{"compound": "MgZnO2", "space_group": "P-4m2", "method": "PBEsol+D3(BJ)", "Hill-averaged shear modulus GH [GPa]": 32.26, "Hill-averaged Young's modulus [GPa]": 89.68, "ΔH_mix relative to ZnO (F4̄3m) and MgO (F4̄3m) [meV/atom]": -23.57}
{"compound": "ordered Cd₀.₈Hg₀.₂Se", "space_group": "Imm2, #44", "method": "PET-OMat-S+D3(BJ) (machine-learned potential)", "Hill-averaged shear modulus GH [GPa]": 13.64, "Hill-averaged Young's modulus [GPa]": 37.45, "largest normal-mode wavenumber at the simulation cell's Brillouin-zone center [cm-1]": 191.7, "isotropic Poisson ratio (VRH)": 0.373, "isotropic aggregate VP [km/s]": 3.349, "polycrystalline shear wave velocity [km/s]": 1.506}
{"compound": "Co1 Fe3 Ni2", "space_group": "Pmmm, #47", "method": "MEAM (force field)", "remark": "doubtful: it relaxed to a cell whose proportions differ from the given one's by over 8%", "Hill-averaged shear modulus GH [GPa]": 61.12, "Hill-averaged Young's modulus [GPa]": 165.8}
{"compound": "Li4 Nb1 O12 Ta3", "space_group": "R3, #146", "method": "MACE-MPA-0 (machine-learned potential)", "Hill-averaged shear modulus GH [GPa]": 76.17, "Hill-averaged Young's modulus [GPa]": 186.4, "largest normal-mode wavenumber at the simulation cell's Brillouin-zone center [cm-1]": 888.4, "ΔH_mix relative to LiNbO₃ (R3c) and LiTaO₃ (R3c) [meV/atom]": -3.599, "isotropic Poisson ratio (VRH)": 0.224, "isotropic aggregate VP [km/s]": 5.735}